| Crystal | Space group | System | Functional | Remark | Result |
|---|---|---|---|---|---|
| a-InGaZnO (In:Ga:Zn = 10:1:1) | - | O atom (bonded to 4 In; 1.57 Å from the defect) at interstitial H (charge -1; as a hydroxyl; nearest metals In at 2.6 Å, In at 2.7 Å, In at 2.7 Å, In at 2.8 Å and In at 2.9 Å) | DFT-r2SCAN | not checked against measurements; a learned potential made the glass; it may ionize in a larger cell; metals trap two of the electrons, and in HSE06 such forms are almost never as stable as charge +1; without the cell's charged background, about 0.2 eV higher per unit of positive charge; with the core hole its sign may differ | initial-state O 1s core-level shift (CLS) from the mean O binding energy in the defect-free film 0.19 eV; defect-induced initial-state shift in the O 1s binding energy of the same atom 0.21 eV |
| free-standing Hf0.5Zr0.5O2 slab (parent phase: monoclinic P21/c, orientation: (100), cation layers: 6) | - | Hf and Zr ordered on alternate planes, 1 peroxide-forming O added to each side of the 27 Å² slab cell | r2SCAN+rVV10 | the same calculation in HSE06 missed its lab check; the k-mesh can miss a band edge | E_vac − E_VBM(bulk) on the side with the higher vacuum level 8.88 eV; ionisation potential from the bulk valence band maximum at the lower-vacuum-level face 7.95 eV |
| vacancy-compensated Cd-doped ZrO2 (monoclinic, P21/c) with 3.12% Cd on cation sites and 1.56% vacancies on O sites | - | σ = 0, single SQS configuration, Zr31CdO63 | r2SCAN+rVV10 | not checked against measurements | energy difference from the polar Pca2_1 phase, E − E(Pca2_1) -32.7 meV per formula unit |
| isolated neutral Nb–Re atom pair | - | state: lowest found, energy reference: free atoms | scalar-relativistic MP2 | not checked against measurements; lacks spin-orbit coupling, which matters here; far from CCSD(T), as second order isn't enough | pair potential V(r) at r = 1.6 Å -2.622 eV; pair potential V(r) at r = 1.8 Å -10.33 eV |
| amorphous Ga-Zn mixed oxide with a molar Ga-to-Zn ratio of 1:2 | - | Zn atom (with a share of the trapped electrons; neighbours O at 1.98, 2.04 and 2.04 Å; nearest metal Zn at 2.49 Å; 1.51 Å from the defect) at an O vacancy (charge 0; the missing O was bonded to 4 Zn; nearest metals Zn at 1.5 Å, Zn at 1.5 Å, Zn at 1.8 Å, Ga at 2.9 Å and Zn at 3.0 Å) | LAK on r2SCAN geometries | such values missed their lab check; a learned potential made the glass | C_Q(⁶⁷Zn) 9.0 MHz; η (EFG) 0.54 |
| germanium-doped ZrO2 in the polar Pca2_1 phase, Ge on 6.25% of cation sites | - | polar-phase (111) in-plane lattice, ε_∥ = -1%, this phase in its lowest-energy epitaxial orientation, single quasirandom Zr30Ge2O64 supercell | HSE06 on r2SCAN+rVV10 geometries | not checked against measurements | calculated band gap (counting any defect levels) 5.45 eV |
| the gas-phase dissociative electron attachment e⁻ + CHF2O → COF2 + H⁻ | - | parent molecule: difluoromethoxy radical | CCSD(T)//ωB97X-D3(BJ) | not checked against measurements | 0 K thermochemical threshold energy -0.57 eV |
| H at the Σ5 (210)[001] symmetric tilt grain boundary in fcc Cu | - | one solute atom per 0.86 nm² | DFT-r2SCAN | this method missed its lab check | solute binding energy at the most stable site relative to an interstitial site in bulk Cu, negative if bound -0.28 eV |
| tetragonal (P42/nmc) HfO2 with uncompensated vacancies on 3.12% of the O sites | - | clamped to the polar phase's (111) plane at +2% biaxial strain, in its own lowest orientation, Hf32O62 cell | DFT-PBEsol | the same calculation in r2SCAN+rVV10 missed its lab check; the tetragonal cell is distorted, and is tetragonal only on average | ⟨ε^S⟩, static relative permittivity 38.3; strain-clamped static relative permittivity normal to the film, c axis at about 55° to the normal 32.1; lowest principal low-frequency permittivity at constant strain, electronic plus ionic 20.3; second-largest principal static permittivity at constant strain 39.5; largest eigenvalue of the static dielectric tensor at fixed strain 55.0 |
| coherent rutile TiO2/SnO2 multilayer with periodic (100) stacking | - | layers alternately 2 and 2 cation planes thick, stress-free, Pc space group | r2SCAN+rVV10 | not checked against measurements | O-projected weight of the valence band edge 0.99; fractional contribution of titanium to the conduction band edge 0.75; fractional contribution of oxygen to the conduction band edge 0.15; fractional contribution of tin to the conduction band edge 0.10 |
| gas-phase dissociative electron attachment e⁻ + SbCl2(SMe) → SbCl(SMe) + Cl⁻ | - | - | CCSD(T)//ωB97X-D3(BJ) | not checked against measurements | 0 K thermochemical threshold energy -0.14 eV |
| gas-phase reaction GaCl2(OiPr) → GaHCl2 + Me2CO | - | - | ωB97M(2)//PBE0-D3(BJ) | not checked against measurements | heat of reaction at 298 K (ΔH, negative if exothermic) 95.8 kJ mol⁻¹ |
| free-standing (001) slab of polar orthorhombic (Pca21) HfO2 with 6 cation layers | - | polar c axis, 2 H2O adsorbed on each surface per 26 Å² cell, surfaces labeled by the as-cut polarization | one-shot HSE06 on r2SCAN+rVV10 orbitals and geometries | not checked against measurements; the film left that phase as it relaxed, and what it became depends on the search; sensitive to the arrangement of H; the k-mesh can miss a band edge | surface ionization energy at the positive end of the polarization 7.78 eV; ionisation energy I of the surface with negative bound charge 7.78 eV; electron affinity E_vac − E_C on the side with positive bound polarization charge 1.92 eV; electron affinity (negative polarization face) 1.91 eV; calculated band gap (counting any surface states) 5.86 eV |
| the gas-phase protolysis SiH2Cl2 + (CH3)2NNH2 → SiH2ClNHN(CH3)2 + HCl | - | - | transition-state theory with Eckart tunneling on PW6B95-D3(BJ)//ωB97X-D3(BJ) | the same calculation in ωB97M-V missed its lab check on rates | log10 k_HPL at 100 °C (k in cm³/molecule/s) -20.5; log10 k_HPL at 200 °C (k in cm³/molecule/s) -19.4; log10 k_HPL at 300 °C (k in cm³/molecule/s) -18.6; log10 k_HPL at 400 °C (k in cm³/molecule/s) -18.0 |
| Mo | Im-3m | freestanding 1.1-nm-thick (100)-oriented thin film, number of atomic layers N = 7 | RPBE on rescaled r2SCAN geometries | this method missed its lab check on elements' work functions | work function 3.72 eV |
| gas-phase dissociation HfCp(NMe2)3 → Hf(NMe2)3 + Cp | - | - | ωB97M-V//ωB97X-D3(BJ) | not checked against measurements | ΔE_diss(0 K) 4.46 eV |
| 0.25 ML O(fcc)/Ir(111)-(2×2) | - | surface Ir atom (bonded to 9 Ir, and to F of the adsorbate; 1.2 Å below the adsorbate-free surface's top heavy atom; one of 2 alike) beside reacted F2 (split into 2 × F (on Ir)), adsorbed at an areal density of 0.98/nm² | RPBE ΔSCF on r2SCAN+rVV10 geometries | its lab check passed, but had no case like this; other products may be lower | Ir 4f7/2 core-level binding energy relative to E_F (calibrated against one experimental peak) 60.83 eV; Ir 4f7/2 chemical shift referenced to the substrate's own Ir 4f7/2 line 0.02 eV |
| asymmetric Σ11 CSL [1-10] tilt boundary joining the (995) and (-3 -3 13) planes of two fcc aluminum grains | - | - | DFT-r2SCAN | not checked against measurements; a lower structure may exist | Griffith work of fracture to the crystal's plain, relaxed surfaces 1.65 J/m² |
| isolated neutral Ne–Ti atom pair | - | lowest-lying state found, unrestricted orbitals | scalar-relativistic ωB97M-V | unlike r2SCAN's | 2M_S at R = 0.125 Å 0.00; 2M_S at R = 0.15 Å 0.00; 2M_S at R = 1.8 Å 2; 2M_S at R = 2 Å 2; 2M_S at R = 2.2 Å 2; 2M_S at R = 2.4 Å 2 |
| isolated neutral Be–Tl atom pair | - | state: lowest found, energy reference: free atoms | scalar-relativistic CCSD(T) | not checked against measurements; lacks spin-orbit coupling, which matters here | pair potential V(r) at r = 1.3 Å 15.48 eV; pair potential V(r) at r = 1.4 Å 10.63 eV; pair potential V(r) at r = 1.5 Å 7.325 eV; pair potential V(r) at r = 1.6 Å 5.068 eV; pair potential V(r) at r = 1.8 Å 2.218 eV; pair potential V(r) at r = 2 Å 0.647 eV |
| amorphous In-Zn oxide (In:Zn = 1:5) | - | Zn atom (with a share of the trapped electrons; neighbours O at 1.96, 2.01 and 2.06 Å; nearest metal Zn at 2.48 Å; 3.6 Å from the defect) at interstitial H (charge -1; as a hydroxyl; nearest metals Zn at 2.4 Å, Zn at 2.5 Å, In at 2.6 Å, Zn at 2.7 Å and In at 2.9 Å) | DFT-r2SCAN | a learned potential made the glass; it may ionize in a larger cell; metals trap two of the electrons, and in HSE06 such forms are almost never as stable as charge +1 | number of s electrons gained within the atom's sphere on introducing the defect 0.05 |
| amorphous Ta2O5 with 4.7 OH per nm² | - | reaction [C4H9S]* + MoCl5 → Cl* + [C4H9S]MoCl4 at a full inhibitor layer of butanethiol (bound by BuSH + OH* → C4H9S* + H2O; 3.1 per nm²), less one molecule per cell,, 1.27 nm² cell, gas at 10 Pa | transition-state theory on rev-vdW-DF2//r2SCAN+rVV10 | not checked against measurements; one patch of a glass that a learned potential made; the slab has a lower form; with estimated vibrations | log10 of the reaction probability at 400 °C 0.0 |
| CaNiGe | P4/nmm | r2SCAN-relaxed structure | LAK + Boltzmann transport with a constant mean free path | the same calculation in r2SCAN missed its lab check; so anisotropic that a polycrystal's value can lie far from the mean | low-field ordinary Hall constant at 295 K for a field applied along the a direction (positive if hole-like) 1.58 ×10⁻¹⁰ m³/C; ordinary weak-field Hall coefficient at 295 K with the field along the c axis (negative for electron-like carriers) 1.50 ×10⁻¹⁰ m³/C; ordinary Hall effect (OHE) coefficient averaged over orientations at 295 K (weak field, negative for electrons) 1.55 ×10⁻¹⁰ m³/C |
| a-InGaZnO (In:Ga:Zn = 2:3:1) | - | O atom (bonded to 2 Ga and 1 Zn; 3.85 Å from the defect) at an O vacancy holding two H (charge 0; as two H on metals; the missing O was bonded to 1 In and 2 Ga; nearest metals Ga at 1.8 Å, In at 2.1 Å, Ga at 2.5 Å, Zn at 3.3 Å and Ga at 3.4 Å) | LAK on r2SCAN geometries | such values missed their lab check; a learned potential made the glass | ¹⁷O quadrupolar coupling constant C_Q 5.05 MHz |